## ferroelectric Pca2_1 HfO₂(001) film sandwiched between Pt(111) electrodes under short-circuit conditions, single-domain film of 8 cation layers, sharp interfaces, fcc Pt electrodes strained to the film lattice, P relative to cubic fluorite
r²SCAN+rVV10 results
remark: not checked against measurements
algebraically smaller principal strain of the electrode made commensurate with the film (compression negative): -6.2 %
major principal strain imposed on the electrode to fit the film (positive in tension): 4.0 %

## beta-gallium oxide (space group C2/m, monoclinic), H_O defect, 3-fold O site (2 tetrahedral Ga neighbors), q = +1, without phonon–carrier scattering, n_def = 1e20 cm⁻³, cell with b < c < a
HSE06 (partly with r²SCAN force constants) + T-matrix and Boltzmann transport results
remark: the same calculation in r2SCAN missed its lab check on dopants that give free carriers; the defect's scattering is probably a little low
κL along a at 300 K: 11.4 W/(m K)
lattice contribution to the thermal conductivity along [010] at 300 K: 18.0 W/(m K)
lattice thermal conductivity κL along c* at 300 K: 15.4 W/(m K)

## molybdenum disilicide (space group I4/mmm, tetragonal), Ni_Si defect
RPBE results
remark: it's magnetic in only some functionals
μ_Ni of the defect atom (local, > 0 if aligned with the cell moment): 0.00 μ_B

## OSiO* → SiO* + O* on the Si-terminated Mo₃Si(110) surface
rev-vdW-DF2 results
remark: this method missed its lab check
forward barrier Ea,fwd, referenced to the adsorbed reactant: 0.95 eV

## metathesis reaction RhF₆ + BH₃ → RhHF₅ + BH₂F in the gas phase
ωB97X-D3(BJ) results
remark: a species has a lower, rearranged form
length of the newly formed Rh–H bond in the first product: 1.55 Å
MBO of the newly formed Rh–H bond in product 1: 0.82
q_Rh (Hirshfeld, product 1): 0.92 e

## surface reaction PH₂(ads) → PH(ads) + H(ads) on the Mo/N-terminated (001) plane of β-Mo₂N
RPBE//rev-vdW-DF2 results
remark: not checked against measurements; the program warned about an electronic state
reaction energy E_rxn, non-interacting separate adsorbates: -1.00 eV

## InGaZnO₄ quenched into the amorphous state at 3 K ps⁻¹, 96 O atoms, no defects, quench #8
HSE06 on r²SCAN geometries results
remark: such values missed their lab check; a learned potential made the glass
all-site mean magnitude of C_Q (e²qQ/h) for ¹⁷O: 3.47 MHz
magnitude of the ¹⁷O quadrupole coupling constant C_Q averaged over the 37 atoms with 3 metal nearest neighbors: 4.72 MHz
magnitude of the ¹⁷O quadrupole coupling constant C_Q averaged over the 58 atoms with 4 metal nearest neighbors: 2.66 MHz

## fluorinated monoclinic HfO2(001), with 7.6 bridging F per nm², etch step *HfF2 + HF(g) → *HfF2-F + H (on 1 O) (HF splitting its H-F bond), 1.06 nm² cell
HSE06-D3(BJ)//r²SCAN+rVV10 results
remark: not checked against measurements; the surface is metastable, as it has a lower form
reaction energy from the separated reactants to the product: -1.54 eV